r²SCAN+rVV10 predicts that the ThO2(111) (fluorite type)/W(110) interface (remark: this method failed a lab check: a work of adhesion's change between two substrates) has a work of interfacial separation per unit area of 1.56 J m-2, a W_adh (upper limit 2 × metal surface energy) of 1.56 J m-2 and a Young–Dupré contact angle of 127 °. r²SCAN+rVV10 predicts that an AlGaN2(010) [wurtzite (10-10)]/TbPO4(110) stack has an interface separation energy of 0.91 J m-2, a smallest cross-interface atomic separation of 1.97 angstrom and an interface dipole potential step ΔV of -0.14 eV.